Crystal & Symmetry & System & Functional & Remark & Result \\
\hline
CaMnSb2 & P4/nmm & (100) surface, 10.7 Å film & PBEsol+DMFT & not the ground state & maximum dynamically screened moment of a d shell in the paramagnetic state 3.440 μ_B; max. d-shell μ$_{inst}$ 3.594 μ_B \\
B1 Na1 O4 Ti1 & #82 & - & PBEsol+DMFT & - & maximum dynamically screened moment of a d shell in the paramagnetic state 0.000 μ_B; max. d-shell μ$_{inst}$ 1.221 μ_B \\
Co1 Ni1 Si2 V2 & #166 & (11$\bar{2}$0) surface, thickness t = 7.6 Å & PBEsol+DMFT & - & maximum dynamically screened moment of a d shell in the paramagnetic state 2.335 μ_B; max. d-shell μ$_{inst}$ 2.843 μ_B \\
Hf2FeIr & Fm-3m & - & PBEsol+DMFT & - & maximum dynamically screened moment of a d shell in the paramagnetic state 1.011 μ_B; max. d-shell μ$_{inst}$ 1.885 μ_B \\
Na2LiCoH6 & P-3m1 & (11-20) surface, 7.5 Å film & PBEsol+DMFT & - & maximum dynamically screened moment of a d shell in the paramagnetic state 0.030 μ_B; max. d-shell μ$_{inst}$ 1.175 μ_B \\
Ti4ZnInO2 & P-6m2 & - & PBEsol+DMFT & - & maximum dynamically screened moment of a d shell in the paramagnetic state 0.233 μ_B; max. d-shell μ$_{inst}$ 1.641 μ_B \\
Pt8 Ti1 & #139 & Pt-site Au (next to 11 Pt and 1 Ti), Au doping level: 6.25% & PBEsol+DMFT & - & maximum dynamically screened moment of a d shell in the paramagnetic state 0.054 μ_B; max. d-shell μ$_{inst}$ 1.542 μ_B \\
Ag2 Al9 Fe1 Ti4 & #8 & pair in the far arrangement & PBEsol+DMFT & - & maximum dynamically screened moment of a d shell in the paramagnetic state 2.015 μ_B; max. d-shell μ$_{inst}$ 2.406 μ_B \\
Nb1 O10 V1 W2 & #99 & - & PBEsol+DMFT & - & maximum dynamically screened moment of a d shell in the paramagnetic state 0.819 μ_B; max. d-shell μ$_{inst}$ 1.575 μ_B \\
Zr3NbS8 & R-3m & - & PBEsol+DMFT & - & maximum dynamically screened moment of a d shell in the paramagnetic state 0.288 μ_B; max. d-shell μ$_{inst}$ 1.670 μ_B; quasiparticle mass enhancement factor m*/m$_{b}$ 1.123 \\
C1 Fe2 & - & (010) film, thickness of about 10 Å, with substitution of the outermost Fe by Cr & PBEsol+DMFT & - & maximum dynamically screened moment of a d shell in the paramagnetic state 3.623 μ_B; max. d-shell μ$_{inst}$ 3.846 μ_B \\
Mg6YTi & P4/mmm & - & PBEsol+DMFT & - & maximum dynamically screened moment of a d shell in the paramagnetic state 2.143 μ_B; max. d-shell μ$_{inst}$ 2.584 μ_B \\
Fe5 Rh1 & #12 & - & PBEsol+DMFT & - & maximum dynamically screened moment of a d shell in the paramagnetic state 2.270 μ_B; max. d-shell μ$_{inst}$ 2.615 μ_B \\
Fe2 Mn2 Ni1 Pd1 Pt2 & #12 & - & PBEsol+DMFT & - & maximum dynamically screened moment of a d shell in the paramagnetic state 3.575 μ_B; max. d-shell μ$_{inst}$ 3.734 μ_B \\
Co1 Ir1 Zr2 & #166 & neutral Ir vacancy, 32-site supercell & PBEsol+DMFT & - & maximum dynamically screened moment of a d shell in the paramagnetic state 1.167 μ_B; max. d-shell μ$_{inst}$ 1.671 μ_B \\
Bi1 Mn1 O6 Sr2 & #12 & - & PBEsol+DMFT & - & maximum dynamically screened moment of a d shell in the paramagnetic state 3.229 μ_B; max. d-shell μ$_{inst}$ 3.423 μ_B \\
Cr2 Fe1 O8 Sr1 & #164 & - & PBEsol+DMFT & - & maximum dynamically screened moment of a d shell in the paramagnetic state 4.576 μ_B; max. d-shell μ$_{inst}$ 4.625 μ_B \\
Co2 P2 Zr1 & - & (100) film, about 7 Å thick, orientation given in the ordered crystal's axes, with manganese in place of the outermost cobalt & PBEsol+DMFT & - & maximum dynamically screened moment of a d shell in the paramagnetic state 2.224 μ_B; max. d-shell μ$_{inst}$ 2.756 μ_B \\
TiGa6AlAs8 & P1 & close pair & PBEsol+DMFT & - & maximum dynamically screened moment of a d shell in the paramagnetic state 0.726 μ_B; max. d-shell μ$_{inst}$ 1.637 μ_B \\
Ag1 Cu2 Ga1 S4 & #121 & S-site Cl, 1/16 substitution & PBEsol+DMFT & - & maximum dynamically screened moment of a d shell in the paramagnetic state 0.030 μ_B; max. d-shell μ$_{inst}$ 0.458 μ_B \\
Fe2ZnAl & I-4m2 & Cd substituting for Zn, 1 in 9 & PBEsol+DMFT & - & maximum dynamically screened moment of a d shell in the paramagnetic state 1.808 μ_B; max. d-shell μ$_{inst}$ 2.292 μ_B \\
Co1 Ni1 Ru1 & #107 & (110) surface, thickness t = 10.8 Å & PBEsol+DMFT & - & maximum dynamically screened moment of a d shell in the paramagnetic state 1.270 μ_B; max. d-shell μ$_{inst}$ 1.785 μ_B; quasiparticle mass enhancement factor m*/m$_{b}$ 2.184 \\
La2Ni2AsP & P-6m2 & - & PBEsol+DMFT & - & maximum dynamically screened moment of a d shell in the paramagnetic state 0.048 μ_B; max. d-shell μ$_{inst}$ 0.993 μ_B \\
Co3 Cr1 S4 & #215 & - & PBEsol+DMFT & - & maximum dynamically screened moment of a d shell in the paramagnetic state 0.442 μ_B; max. d-shell μ$_{inst}$ 1.931 μ_B; quasiparticle mass enhancement factor m*/m$_{b}$ 1.593 \\